DFT results

## MgGeN2 (space group R3m), neutral N interstitial, 28-atom cell
PBEsol results
largest displacement of a host atom: 0.548 angstrom

## HfGeO4 (space group #65), neutral H_{i}, 24 atoms per supercell
PBE results
largest displacement of a host atom: 0.236 angstrom